Calculated properties

r²SCAN gives a Ge dopant on a Ti site (Ge_Ti) in TiSi2 [Cmcm] (remark: not checked against measurements) an E_f − E_f,min for Ge sites, Ti-rich limit bounded by zero native defect formation energy of 5.08 eV, an E_f − E_f,min for Ge sites, Si-rich limit bounded by zero native defect formation energy of 1.43 eV and a formation energy relative to the most stable Ge site, at the midpoint of the chemical potential range of 3.26 eV.